Simulation summary

crystal & case & theory & remark & result \\
\hline
thermal ALD of Ru on Ru(0001) from Ru(CH2CHCHCH2)(CO)3, then CH3CH2I, then H2 & doses: 10 Pa for 2 s then 100 Pa for 10 s then 100 Pa for 10 s, with 5 s purges & a mean-field microkinetic model on optB88-vdW//rev-vdW-DF2 (worse than guessing on published processes) & this model missed its lab check; the precursor already loosens a ligand as it lands; the model has no sink for the precursor's carbon, so any that stays limits growth; no growth of Ru, with solid C favoured; that may be false, as this functional puts deposition too far uphill & net Ru growth per cycle (200 °C) 0.00 atoms/nm²; net Ru growth per cycle (300 °C) 0.0082 atoms/nm² \\
thermal ALD of RuSi on Ru/Si-terminated CsCl-type RuSi(110) from Ru(C6H6)(chd), then SiCl4, then H2 & doses: 10 Pa for 2 s then 100 Pa for 10 s then 100 Pa for 10 s, with 5 s purges, chd: 1,3-cyclohexadiene & a mean-field microkinetic model on r2SCAN+rVV10//rev-vdW-DF2 (worse than guessing on published processes) & this model missed its lab check; growth from the precursor alone may be false; the model has no sink for the precursor's carbon, so any that stays limits growth; some by-products' volatility is assumed; no growth of RuSi, with solid SiC favoured; that may be false, as this functional puts deposition too far uphill & net Ru growth per cycle (200 °C) 0.00 atoms/nm²; net Si growth per cycle (200 °C) 0.00 atoms/nm²; net Ru growth per cycle (300 °C) 0.00 atoms/nm²; net Si growth per cycle (300 °C) 0.00 atoms/nm² \\